Computed values

Task: estimate the PW91 result for Cr substituting for V (site 2 of 2) in TaNb2V2N5 (P3m1) (25% Cr) (remark: doubtful: the average over energy may be far from the value at the Fermi level itself, and can even change the other way).
Answer: electronic density of states near the Fermi level (within about 0.4 eV) 0.261 states/eV per atom

Q: What does DFT (PBE) give for Ge-site B (next to 4 Ge) in ordered Sn0.25Ge0.75 (Pmn21) (doped with 16.7% boron)?
A: The electronic density of states near the Fermi level (within about 0.4 eV) is 0.226 states/eV per atom.

Task: estimate the GFN1-xTB (tight binding) result for Si4Ge3C (P-43m).
Answer: electronic density of states near the Fermi level (within about 0.4 eV) 0.155 states/eV per atom

Task: estimate the DFT-LDA result for IrRu (C2/m).
Answer: electronic density of states near the Fermi level (within about 0.4 eV) 0.921 states/eV per atom

Q: What does DFT-LDA give for HfNbW2C3 (R3m)?
A: The electronic density of states near the Fermi level (within about 0.4 eV) is 0.293 states/eV per atom.

Q: What does DFT (PBEsol) give for the neutral Si self-interstitial in PtPdSi2 (P21/m) (32 atoms/cell)?
A: The electronic density of states near the Fermi level (within about 0.4 eV) is 0.309 states/eV per atom.

Q: What does DFT (r2SCAN) give for a neutral vacant P site (next to 4 Co and 3 Ni) in Co3Ni3P4 (Pmm2) (30 atoms/cell) (remark: doubtful: the average over energy may be far from the value at the Fermi level itself, and can even change the other way)?
A: The electronic density of states near the Fermi level (within about 0.4 eV) is 0.344 states/eV per atom.

Q: What does DFT (PBEsol) give for a neutral Sn-on-Te antisite in SnTe2 (I41/amd) (24-atom cell)?
A: The electronic density of states near the Fermi level (within about 0.4 eV) is 0.516 states/eV per atom.

Task: estimate the vdW-DF-cx result for As substituting for S (next to 3 Ta) in WTaS4 (P-6m2) (1 in 16).
Answer: electronic density of states near the Fermi level (within about 0.4 eV) 0.365 states/eV per atom

Q: What does DFT (PBEsol) give for the neutral Al self-interstitial in In3Al3N4As2 (P3m1) (36 atoms/cell)?
A: The electronic density of states near the Fermi level (within about 0.4 eV) is 0.104 states/eV per atom.

Task: estimate the DFT-LDA result for a neutral vacant Fe site in LaFeSi (P4/nmm) (24 atoms/cell).
Answer: electronic density of states near the Fermi level (within about 0.4 eV) 0.921 states/eV per atom

Task: estimate the MS2 result for TaSiC2 (P63mc).
Answer: electronic density of states near the Fermi level (within about 0.4 eV) 0.264 states/eV per atom

Q: What does DFT (r2SCAN) give for O-site B in spinel LiTi2O4 (Fd-3m) (doped with 12.5% boron)?
A: The electronic density of states near the Fermi level (within about 0.4 eV) is 0.314 states/eV per atom.

Task: estimate the PBE+D3(BJ) result for a neutral S-on-Ta antisite defect in MoTaS2Se2 (P3m1) (24 atoms/cell).
Answer: electronic density of states near the Fermi level (within about 0.4 eV) 0.155 states/eV per atom

Q: What does PBE+D3(BJ) give for a neutral vacant Se site in ordered NbS1.5Se0.5 (P3m1) (24 atoms/cell) (remark: doubtful)?
A: The electronic density of states near the Fermi level (within about 0.4 eV) is 0.550 states/eV per atom.

Task: estimate the DFT-LDA result for a neutral S-on-Te antisite defect in TaWS3Te (P3m1) (24 atoms/cell) (remark: doubtful).
Answer: electronic density of states near the Fermi level (within about 0.4 eV) 0.377 states/eV per atom